Calculated properties

With DD-PBE0 on HSE06 geometries, we obtain for a nearest-neighbor Ti<sub>Al</sub>–Hf<sub>Al</sub> pair in wurtzite AlN (P6<sub>3</sub>mc) (charge +1, spin 1/2, about Cs symmetry, nucleus: N with 2 Al at 1.88 Å, 1 Hf at 2.01 Å and 1 Ti at 2.08 Å, 2.08 Å from the atom with the most spin) an isotropic hyperfine parameter A<sub>iso</sub> of ¹⁴N of -3.27 MHz, a nitrogen-14 anisotropic hyperfine parameter (A∥ − a)/2 of 1.57 MHz, a ¹⁴N nuclear quadrupole coupling constant of -1.13 MHz and an atomic spin population (Voronoi partitioning) of 0.037 electrons.

With r2SCAN on HSE06 geometries, we obtain for Fe on Ga's site next to Li on Ga's site in wurtzite GaN (P63mc) (charge 0, spin 5/2, about C1 symmetry, nucleus: N with 3 Ga at 1.94 to 1.96 Å and 1 Li at 2.30 Å, 3.84 Å from the atom with the most spin) (remark: the ground state is unsure; may be spin-contaminated; in a test radical the isotropic part was over 25% off the all-electron value) an isotropic hyperfine parameter A<sub>iso</sub> of ¹⁴N of 9.36 MHz and a nitrogen-14 anisotropic hyperfine parameter (A∥ − a)/2 of 6.56 MHz.